Simulation summary

* MnFe6Co (P4/mmm), P4/mmm order with 0% unlike pairs: DFT-PBEsol magnetization M 2.1 μB/atom
* Fe3PtNi4 (P4/mmm, #123), +0.5% uniaxial strain along [001]: DFT-PBEsol mean ε_trans -0.200 %
* Na2HfMoO6 (R3): LAK (remark: doubtful) reciprocal of the direction-averaged inverse hole effective mass 3.889 mₑ
* kesterite-type copper zinc tin sulfide, -0.8% biaxial strain in the (001) plane: PBE+D3(BJ) calculated band gap 0.4 eV
* Ta2SiC (P4/mmm, #123): DFT-PBE Debye temperature derived from elastic moduli 430.1 K
* Al5P2As3 (I-4m2, #119), -2% uniaxial strain along [100]: DFT-PBEsol energy difference ΔE with respect to the unstrained lattice 3.224 meV/atom, uniaxial stress (tension positive) -2.337 GPa
* Hf3Ti2N5 (Immm, #71): DFT-PBEsol density 10.99 g/cc, ⟨dNN⟩ 2.164 Å, length of lattice vector a 3.104 Å, lattice parameter b 4.400 Å, lattice constant c 15.51 Å, average nearest-neighbor distance at the 6-coordinate Ti site 2.171 Å
* Ga2AlAsSb2 (Imm2, #44): DFT-PBE Voigt–Reuss–Hill shear modulus 31.47 GPa, Young's modulus (Voigt–Reuss–Hill average) 78.44 GPa, ν (Hill average) 0.246, Vickers hardness predicted by an empirical model 4.752 GPa, aggregate compressional wave velocity VP 4.401 km/s, speed of sound (shear waves, polycrystal) 2.554 km/s